DFT results

- FeNi2 [P4/mmm], (100) facet: DFT-r2SCAN surface energy 2.61 J m-2
- Cd2TaN3 [Cmc21], temperature: 300: Boltzmann equation in PET-MAD, on a structure that the potential relaxed and DFT didn't MLIP-BTE ⟨κ_lat⟩ at room temperature 14.26 W/(m K), lattice thermal conductivity along the most conductive direction at room temperature from the Boltzmann transport equation with a machine-learned potential 15.44 W/(m K), LTC in the most thermally resistive direction at room temperature from the phonon Boltzmann equation with MLIP force constants 13.23 W/(m K), ratio of κL along the most conductive direction to that along the least conductive at room temperature (Boltzmann transport, ML interatomic potential) 1.17, directionally averaged lattice thermal conductivity κL of the isotopically pure crystal at room temperature from the phonon BTE with an ML potential 14.54 W/(m K), average phonon linewidth-to-frequency ratio at room temperature from the Boltzmann transport equation with a machine-learned interatomic potential 1.00 %
- FeCoPt [I4mm]: DFT-r2SCAN magnetic moment 1.81 μ_B/atom
- OsTc7N4 [P-3m1]: DFT-r2SCAN crystal density 11.60 g/cm³, energy relative to competing phases 38 meV per atom, E_coh per atom 6.07 eV atom⁻¹, DOS at the Fermi level 0.50 per eV per atom
- CrKr2F10 [R-3m]: DFT-HSE06 calculated band gap Eg 2.51 eV
- KMoS [P63/m]: DFT-r2SCAN crystal density 2.60 g/cm³, energy relative to competing phases 214 meV per atom, E_coh per atom 3.88 eV atom⁻¹, DOS at the Fermi level 0.37 per eV per atom
- Si2(CN2)N2 [P21]: r²SCAN+rVV10 crystal density 2.32 g/cm³, E_coh per atom 6.03 eV atom⁻¹
- ThPa3C4 [Cmmm]: DFT-PBEsol ΔEf -0.40 eV atom⁻¹